First-principles data

| Crystal | Case | Method | Result |
|---|---|---|---|
| the third transition state in the aqueous cleavage of the Si-N bond of Si(OH)3-NHSiH3 (a cluster model of silicon nitride) by F⁻ | 2 further explicit waters, etchant at 1 mol/L, associative path; at this point: H transfer | ωB97M-V/SMD//B3LYP-D4 | bond order (Wiberg) of the Si–N linkage to the departing fragment 0.34; IAO charge on the central Si atom 1.88 e; IAO charge on the leaving N -0.95 e |
| first intermediate in the aqueous cleavage of the Si-N bond of Si(NHSiH3)F2-NHSiH3 (a cluster model of silicon nitride) by F⁻ with NH4⁺ | 3 further explicit waters, etchant at 1 mol/L, its parts already together, associative path; at this point: adduct | ωB97M-V/SMD//B3LYP-D4 | bond order (Wiberg) of the Si–N linkage to the departing fragment 0.73; IAO charge on the central Si atom 1.89 e; IAO charge on the leaving N -1.18 e |
| second intermediate of Si–N bond scission in Si(OH)3–NHSiH3 (silicon nitride cluster model) by F⁻ in aqueous solution | 6 further explicit waters, etchant at 1 mol/L, associative path; at this point: adduct | ωB97M-V/SMD//B3LYP-D4 | bond order (Wiberg) of the Si–N linkage to the departing fragment 0.38; IAO charge on the central Si atom 1.89 e; IAO charge on the leaving N -0.95 e; Wiberg bond index of the newly formed Si–F bond 0.52 |
| third transition state in the aqueous cleavage of the Si-N bond of Si(NHSiH3)3-NH2 (a cluster model of silicon nitride) by HO2⁻ (keeping its O-O bond) | 3 further explicit waters, etchant at 1 mol/L, associative path; at this point: Si-N breaks | ωB97M-V/SMD//B3LYP-D4 | bond order (Wiberg) of the Si–N linkage to the departing fragment 0.17; IAO charge on the central Si atom 1.74 e; IAO charge on the leaving N -0.81 e |
| second intermediate in the aqueous cleavage of the Si-N bond of Si(SiH3)2(NH2)-NHSiH3 (a cluster model of silicon-rich nitride) by HF2⁻ | 3 further explicit waters, etchant at 1 mol/L, associative path; at this point: adduct | ωB97M-V/SMD//B3LYP-D4 | bond order (Wiberg) of the Si–N linkage to the departing fragment 0.59; IAO charge on the central Si atom 1.21 e; IAO charge on the leaving N -1.15 e |
| first transition state in SiCN etching by aqueous H3PO4 with H3O⁺, modeled as Si-N bond breaking in the Si(CH2SiH3)(OH)2-NHSiH3 cluster | 3 further explicit waters, etchant at 1 mol/L, its parts already together, associative path; at this point: Si-O forms | ωB97M-V/SMD//B3LYP-D4 | bond order (Wiberg) of the Si–N linkage to the departing fragment 0.54; IAO charge on the central Si atom 1.77 e; IAO charge on the leaving N -0.93 e; WBI of the forming Si–O bond 0.12 |
| first transition state in the aqueous cleavage of the Si-N bond of Si(CH3)(OH)2-NHSiH3 (a cluster model of SiCN) by HF with H3PO4 | 3 further explicit waters, etchant at 1 mol/L, its parts already together, associative path; at this point: Si-F forms and H transfer | ωB97M-V/SMD//B3LYP-D4 | bond order (Wiberg) of the Si–N linkage to the departing fragment 0.50; IAO charge on the central Si atom 1.78 e; IAO charge on the leaving N -0.95 e; WBI of the forming Si–F bond 0.17 |
| first transition state in the aqueous cleavage of the Si-N bond of Si(OH)3-NHSi(NH2)3 (a cluster model of silicon nitride) by water | 3 further explicit waters, in pure water, associative path; at this point: Si-O forms and H transfer | ωB97M-V/SMD//B3LYP-D4 | bond order (Wiberg) of the Si–N linkage to the departing fragment 0.73; IAO charge on the central Si atom 1.82 e; IAO charge on the leaving N -1.19 e; WBI of the forming Si–O bond 0.42 |
| the intermediate in the aqueous cleavage of the Si-N bond of Si(OH)3-NHSiH3 (a cluster model of silicon nitride) by HF2⁻ | 6 further explicit waters, etchant at 1 mol/L, associative path; at this point: adduct | ωB97M-V/SMD//B3LYP-D4 | bond order (Wiberg) of the Si–N linkage to the departing fragment 0.41; IAO charge on the central Si atom 1.89 e; IAO charge on the leaving N -0.94 e; Wiberg bond index of the newly formed Si–F bond 0.51 |
| second intermediate in the aqueous cleavage of the Si-N bond of Si(NH2)(OH)2-N(SiH3)2 (a cluster model of silicon nitride) by HF2⁻ with NH4⁺ | 3 further explicit waters, etchant at 1 mol/L, its parts already together, associative path; at this point: adduct | ωB97M-V/SMD//B3LYP-D4 | bond order (Wiberg) of the Si–N linkage to the departing fragment 0.57; IAO charge on the central Si atom 1.83 e; IAO charge on the leaving N -1.33 e |
| the second transition state in the aqueous cleavage of the Si-N bond of Si(OH)3-NHSi(CH3)3 (a cluster model of SiCN) by HF with H3O⁺ | 3 further explicit waters, etchant at 1 mol/L, its parts already together, associative path; at this point: Si-N breaks | ωB97M-V/SMD//B3LYP-D4 | bond order (Wiberg) of the Si–N linkage to the departing fragment 0.11; IAO charge on the central Si atom 1.98 e; IAO charge on the leaving N -0.99 e |
| first intermediate in the aqueous cleavage of the Si-N bond of Si(NH2)(OH)2-N(SiH3)2 (a cluster model of silicon nitride) by HO2⁻ (keeping its O-O bond) | 3 further explicit waters, etchant at 1 mol/L, associative path; at this point: adduct | ωB97M-V/SMD//B3LYP-D4 | bond order (Wiberg) of the Si–N linkage to the departing fragment 0.66; IAO charge on the central Si atom 1.77 e; IAO charge on the leaving N -1.33 e |
| second intermediate in the aqueous cleavage of the Si-N bond of Si(OSiH3)2(NH2)-NHSiH3 (a cluster model of silicon oxynitride) by HF with H3PO4 | 3 further explicit waters, etchant at 1 mol/L, its parts already together, associative path; at this point: adduct | ωB97M-V/SMD//B3LYP-D4 | bond order (Wiberg) of the Si–N linkage to the departing fragment 0.44; IAO charge on the central Si atom 1.85 e; IAO charge on the leaving N -0.93 e |
| the third transition state in the aqueous cleavage of the Si-N bond of SiF3-NHSi(NH2)3 (a cluster model of silicon nitride) by F⁻ | 3 further explicit waters, etchant at 1 mol/L, associative path; at this point: H transfer | ωB97M-V/SMD//B3LYP-D4 | bond order (Wiberg) of the Si–N linkage to the departing fragment 0.62; IAO charge on the central Si atom 1.93 e; IAO charge on the leaving N -1.20 e |
| first intermediate formed when aqueous H3PO4 cleaves the Si-N bond of the silicon nitride model cluster SiF3-NHSiF3 | 3 further explicit waters, etchant at 1 mol/L, associative path; at this point: adduct | ωB97M-V/SMD//B3LYP-D4 | bond order (Wiberg) of the Si–N linkage to the departing fragment 0.72; IAO charge on the central Si atom 2.00 e; IAO charge on the leaving N -1.22 e; Wiberg bond index of the newly formed Si–O bond 0.44 |
| the fourth transition state in the aqueous cleavage of the Si-N bond of Si(NH2)3-NH2 (a cluster model of silicon nitride) by acid hydrolysis with H3O⁺ | 6 further explicit waters, etchant at 1 mol/L, associative path; at this point: Si-N breaks | ωB97M-V/SMD//B3LYP-D4 | bond order (Wiberg) of the Si–N linkage to the departing fragment 0.06; IAO charge on the central Si atom 1.81 e; IAO charge on the leaving N -0.86 e |
| first transition state in SiCN etching by aqueous HF with H3O⁺, modeled as Si-N bond breaking in the SiF3-N(CH3)2 cluster | 3 further explicit waters, etchant at 1 mol/L, its parts already together, associative path; at this point: Si-F forms and 2 H transfers | ωB97M-V/SMD//B3LYP-D4 | bond order (Wiberg) of the Si–N linkage to the departing fragment 0.62; IAO charge on the central Si atom 2.13 e; IAO charge on the leaving N -0.55 e; WBI of the forming Si–F bond 0.03 |
| the second transition state in the aqueous cleavage of the Si-N bond of Si(OH)2F-NHSiH3 (a cluster model of silicon nitride) by water (helped by NH3) | 3 further explicit waters, etchant at 1 mol/L, associative path; at this point: H transfer | ωB97M-V/SMD//B3LYP-D4 | bond order (Wiberg) of the Si–N linkage to the departing fragment 0.52; IAO charge on the central Si atom 1.88 e; IAO charge on the leaving N -1.07 e |
| TS1 for Si–N bond cleavage in Si(NHSiH3)(NH2)2–NH2 (silicon nitride cluster model) by H2PO4⁻ in water | 3 further explicit waters, etchant at 1 mol/L, associative path; at this point: Si-O forms | ωB97M-V/SMD//B3LYP-D4 | bond order (Wiberg) of the Si–N linkage to the departing fragment 0.53; IAO charge on the central Si atom 1.74 e; IAO charge on the leaving N -0.79 e; WBI of the forming Si–O bond 0.17 |
| intermediate in the aqueous cleavage of the Si-N bond of Si(NHSiH3)(NH2)2-NHSiH3 (a cluster model of silicon nitride) by HO2⁻ (keeping its O-O bond) | 3 further explicit waters, etchant at 1 mol/L, associative path; at this point: adduct | ωB97M-V/SMD//B3LYP-D4 | bond order (Wiberg) of the Si–N linkage to the departing fragment 0.68; IAO charge on the central Si atom 1.68 e; IAO charge on the leaving N -1.15 e; Wiberg bond index of the newly formed Si–O bond 0.43 |
| initial intermediate in the rupture of the Si-N bond of Si(NH2)(OH)2-N(SiH3)2, a molecular model of silicon nitride, by the H2F3⁻ anion in water | 3 further explicit waters, etchant at 1 mol/L, associative path; at this point: adduct | ωB97M-V/SMD//B3LYP-D4 | bond order (Wiberg) of the Si–N linkage to the departing fragment 0.70; IAO charge on the central Si atom 1.84 e; IAO charge on the leaving N -1.34 e; Wiberg bond index of the newly formed Si–F bond 0.48 |
| third intermediate in the aqueous cleavage of the Si-N bond of Si(NH2)F2-NHSiH3 (a cluster model of silicon nitride) by two HF | 3 further explicit waters, etchant at 1 mol/L, its parts already together, associative path; at this point: adduct | ωB97M-V/SMD//B3LYP-D4 | bond order (Wiberg) of the Si–N linkage to the departing fragment 0.48; IAO charge on the central Si atom 1.95 e; IAO charge on the leaving N -0.94 e |
| third transition state in the aqueous cleavage of the Si-N bond of Si(NH2)(OH)2-NHSiH3 (a cluster model of silicon nitride) by F⁻ with NH4⁺ | 3 further explicit waters, etchant at 1 mol/L, its parts already together, associative path; at this point: Si-N breaks and H transfer | ωB97M-V/SMD//B3LYP-D4 | bond order (Wiberg) of the Si–N linkage to the departing fragment 0.10; IAO charge on the central Si atom 1.92 e; IAO charge on the leaving N -1.01 e |
| third intermediate in the aqueous cleavage of the Si-N bond of Si(NHSiH3)(NH2)2-NHSiH3 (a cluster model of silicon nitride) by H3PO4 with H3O⁺ | 3 further explicit waters, etchant at 1 mol/L, its parts already together, associative path; at this point: adduct | ωB97M-V/SMD//B3LYP-D4 | bond order (Wiberg) of the Si–N linkage to the departing fragment 0.46; IAO charge on the central Si atom 1.73 e; IAO charge on the leaving N -0.94 e; Wiberg bond index of the newly formed Si–O bond 0.59 |
| the second transition state in the aqueous cleavage of the Si-N bond of Si(CH3)(NH2)2-NHSiH3 (a cluster model of SiCN) by HF with HCl | 3 further explicit waters, etchant at 1 mol/L, its parts already together, associative path; at this point: 2 H transfers | ωB97M-V/SMD//B3LYP-D4 | bond order (Wiberg) of the Si–N linkage to the departing fragment 0.72; IAO charge on the central Si atom 1.71 e; IAO charge on the leaving N -1.14 e |
| TS2 of the aqueous Si(NH2)(OH)2-N(SiH3)2 + H2O reaction assisted by NH3 (Si–N cleavage, cluster model of SiN_x) | 3 further explicit waters, etchant at 1 mol/L, associative path; at this point: H transfer | ωB97M-V/SMD//B3LYP-D4 | bond order (Wiberg) of the Si–N linkage to the departing fragment 0.69; IAO charge on the central Si atom 1.80 e; IAO charge on the leaving N -1.32 e |
| second saddle point along the path for aqueous-phase Si–N cleavage by HF2⁻ in a Si(OH)3–NH2 cluster representing silicon nitride | 6 further explicit waters, etchant at 1 mol/L, associative path; at this point: Si-N breaks | ωB97M-V/SMD//B3LYP-D4 | bond order (Wiberg) of the Si–N linkage to the departing fragment 0.05; IAO charge on the central Si atom 1.97 e; IAO charge on the leaving N -0.86 e |
| first intermediate in the aqueous cleavage of the Si-N bond of Si(NH2)F2-NHSiH3 (a cluster model of silicon nitride) by HO2⁻ (keeping its O-O bond) | 3 further explicit waters, etchant at 1 mol/L, associative path; at this point: adduct | ωB97M-V/SMD//B3LYP-D4 | bond order (Wiberg) of the Si–N linkage to the departing fragment 0.74; IAO charge on the central Si atom 1.85 e; IAO charge on the leaving N -1.19 e; Wiberg bond index of the newly formed Si–O bond 0.62 |
| third transition state in the aqueous cleavage of the Si-N bond of Si(NH2)F2-N(SiH3)2 (a cluster model of silicon nitride) by HF with HCl | 3 further explicit waters, etchant at 1 mol/L, its parts already together, associative path; at this point: H transfer | ωB97M-V/SMD//B3LYP-D4 | bond order (Wiberg) of the Si–N linkage to the departing fragment 0.57; IAO charge on the central Si atom 1.90 e; IAO charge on the leaving N -1.24 e |